Computed values

Crystal & Space group & Theory & Remark & Result \\
\hline
LaSbTe & No. 62 & r²SCAN+rVV10 & - & lanthanum 5d density of states at the Fermi energy per eV per lanthanum atom 0.012; lanthanum 4f density of states at the Fermi energy per eV per lanthanum atom 0.008; antimony 5s density of states at the Fermi energy per eV per antimony atom 0.003; antimony 5p density of states at the Fermi energy per eV per antimony atom 0.052; tellurium 5s density of states at the Fermi energy per eV per tellurium atom 0.001; tellurium 5p density of states at the Fermi energy per eV per tellurium atom 0.082 \\
TaRh$_{2}$Au & No. 123 & DFT (r2SCAN) & - & density of states at the Fermi energy 0.12 per eV per atom \\
MgPdGa & No. 187 & DFT (r2SCAN) & - & palladium 4d density of states at the Fermi energy per eV per palladium atom 0.16; gallium 4s density of states at the Fermi energy per eV per gallium atom 0.060; gallium 4p density of states at the Fermi energy per eV per gallium atom 0.42 \\
Zr$_{2}$Ir$_{3}$Si$_{5}$ & No. 72 & DFT (r2SCAN) & - & V/N 15.7 Å³/atom \\
Tl$_{4}$ZrS$_{4}$ & No. 2 & r²SCAN + spin-orbit coupling & - & hole-band spin splitting 0.00 meV; valence-band spin-splitting coefficient α 0.00 eV Å; spin-splitting energy ΔE (CB) 0.00 meV; k-linear conduction-band spin-splitting coefficient 0.00 eV Å \\
FeNi$_{7}$ & No. 225 & DFT (r2SCAN) & - & average partial charge on iron by Bader partitioning 0.49 e; average partial charge on nickel by Bader partitioning -0.07 e \\
Ag$_{5}$Al & No. 59 & DFT (r2SCAN) & - & density of states at the Fermi energy 0.31 per eV per atom \\
Pt2ZrGa & Fm-3m & DFT (r2SCAN) & - & average partial charge on platinum by Bader partitioning -1.20 e; average partial charge on zirconium by Bader partitioning 1.87 e; average partial charge on gallium by Bader partitioning 0.54 e \\
TiWGe & No. 62 & DFT (r2SCAN) & - & L* (CIELAB colour) 78; CIELAB red-green coordinate a* 0.00; yellowness (b*) 4; C* 4 \\
CaMg$_{2}$In & No. 59 & DFT (r2SCAN) & - & σ$_{abs}$/V for a small spherical nanoparticle in water at λ = 400–700 nm 16 μm²/μm³; σ$_{abs}$/V for a small spherical nanoparticle in water at λ = 700–1350 nm 4.2 μm²/μm³ \\
La$_{5}$HgTe$_{4}$ & No. 87 & r²SCAN+rVV10 & - & V$_{zz}$(Te) 3.20 ×10²¹ V/m²; electric field gradient asymmetry η at the tellurium nucleus 0.70 \\
Zr$_{3}$N$_{2}$ & No. 167 & DFT (r2SCAN) & - & mean Bader basin volume V$_{Bader}$ of Zr 15.9 Å^3; mean Bader basin volume V$_{Bader}$ of N 12.3 Å^3 \\
MnNiCuIn & No. 216 & DFT (r2SCAN) & - & unscreened intraband plasma energy 6.85 eV; lowest plasmon energy 13.35 eV; −ε$_{1}$/ε$_{2}$ at 633 nm 0.47; opaque-surface solar absorptance α$_{sol}$ 36 %; visible light transmission (VLT) through a 10 nm film 40 %; average interband dielectric loss factor ε″ over the 800–2500 nm band 14 \\
Hg$_{6}$SnP$_{4}$Cl$_{6}$ & No. 198 & DFT (r2SCAN) & - & B/G 2.48; longitudinal speed of sound 3.32 km/s; transverse sound velocity 1.70 km/s; mean sound speed 1.90 km/s; Debye temp. 193 K; minimum lattice thermal conductivity κ$_{min}$ 0.43 W m⁻¹ K⁻¹ \\
Lu$_{2}$Ni$_{2}$In & No. 127 & DFT (r2SCAN) & metallic, and in good metals electrons carry most of the heat & B/G 2.25; longitudinal speed of sound 3.87 km/s; transverse sound velocity 2.04 km/s; mean sound speed 2.28 km/s; Debye temp. 257 K; minimum lattice thermal conductivity κ$_{min}$ 0.63 W m⁻¹ K⁻¹ \\
CeSn$_{3}$ & No. 221 & DFT (r2SCAN) & - & mass density 7.75 g/cm³ \\
LaPtGe & No. 44 & DFT (r2SCAN) & - & density of states at the Fermi level with spin-orbit coupling 0.36 per eV per atom \\
Hf$_{3}$Mn$_{2}$Si$_{4}$ & No. 12 & DFT (r2SCAN) & metallic, and in good metals electrons carry most of the heat & B/G 1.62; longitudinal speed of sound 5.21 km/s; transverse sound velocity 3.03 km/s; mean sound speed 3.36 km/s; Debye temp. 400 K; minimum lattice thermal conductivity κ$_{min}$ 1.0 W m⁻¹ K⁻¹ \\
C$_{12}$H$_{12}$CdO$_{6}$ & No. 20 & r²SCAN+rVV10 & - & hole effective mass along [100] 1.3 m₀; hole effective mass along the c axis 9.0 m₀ \\
ZnCeFrTe3 & Cmcm & r²SCAN+rVV10 & - & Ce spin moment magnitude (with SOC) 1.04 μ_B \\
Sr$_{2}$RhPd$_{3}$In$_{4}$ & No. 115 & DFT (r2SCAN) & - & L* (CIELAB colour) 84; CIELAB red-green coordinate a* 0.00; yellowness (b*) 10; C* 10 \\
UMo6S8 & R-3 & DFT (r2SCAN) & - & local magnetic moment on U 2.40 μ_B; local magnetic moment on Mo -0.04 μ_B \\
BaCaMg$_{2}$Pd & No. 123 & DFT (r2SCAN) & - & σ$_{abs}$/V for a small spherical nanoparticle in water at λ = 400–700 nm 27 μm²/μm³; σ$_{abs}$/V for a small spherical nanoparticle in water at λ = 700–1350 nm 10 μm²/μm³ \\
FeIn2SbO7 & Imma & r²SCAN+U & - & m$_{e}$* 0.27 m₀ \\